DFT results

When ScPbIO6 (P312) is calculated with HSE06, the theoretical VBM–CBM gap is 3.33 eV.
When Fe5Co3 (I4/mmm) is calculated with PBEsol+SOC, the theoretical VBM–CBM gap is 0.00 eV.
When SbInPAs (R3m) (P = 1 GPa) is calculated with LDA, the density of states N(E) averaged over approximately EF ± 0.2 eV is 0.192 states/eV per atom and the Fermi velocity averaged over the Fermi surface is 4.697 10⁵ m/s.
When NbPt4Se8Te2 (P3m1) (P = 1 GPa) is calculated with MS0, the density of states N(E) averaged over approximately EF ± 0.4 eV is 0.311 states/eV per atom.
When Hg5Se4Te (P3m1) (-0.5% [0001] uniaxial strain) is calculated with Stillinger-Weber (force field), the strain energy is 0.141 meV/atom and the uniaxial stress (tension positive) is -0.359 GPa.
When Li2InNiF8 (Cmmm) (at 3 GPa) is calculated with HSE06, the total magnetic moment per atom is 0.08 Bohr magnetons per atom.
When Ti3HfCN3 (P4/mmm) is calculated with OFR2 (remark: doubtful: it includes the strain energy of another functional's geometry), the E_f is -1.74 eV/atom.
When C14H10In2Cl4O4 (P-1) is calculated with HSE06+D3(BJ), the theoretical minimum vertical band gap is 4.367 eV.